First-principles data

Task: estimate the r2SCAN+U result for Ni2GeO4 (Fd-3m).
Answer: density 6.03 g cm⁻³ and energy relative to competing phases -49 meV/atom

Task: estimate the HSE06 result for ottemannite Sn2S3.
Answer: hole Fermi surface complexity factor (HSE06) 2.4, smallest principal hole effective mass (HSE06) 0.48 m_e, m_h* in the heaviest direction (HSE06) 2.35 m_e, smallest HSE06-calculated vertical energy distance from the hole band to the next band near the VB edge 0.00 eV, assured HSE06 complexity factor for holes 2.4 and assured valence-band density of states effective mass at the HSE06 level 1.48 m_e

Task: estimate the r2SCAN result for ZrGeSi (#63).
Answer: energy relative to competing phases 23 meV/atom, atomisation energy per atom 5.37 eV/atom and density of states at the Fermi energy 0.21 per eV per atom

Task: estimate the r2SCAN result for Heusler Co2HfSn (Fm-3m).
Answer: compression modulus 171 GPa

Q: What does PBEsol give for BaHfB2O6 (#167)?
A: The density is 5.59 g cm⁻³ and the energy relative to competing phases is -2 meV/atom.

Task: estimate the the bands' velocities (r2SCAN, with PBEsol's spin-orbit correction) result for SnZr8 (#139).
Answer: ħω_p (r²SCAN) 3.08 eV

Q: What does r2SCAN give for Al3Ni12Mg (#123)?
A: The formation energy is -0.33 eV/atom.

Q: What does r2SCAN give for RuTcZr2 (#225)?
A: The electron-phonon resistivity at 300 K is 4.3 micro-ohm cm.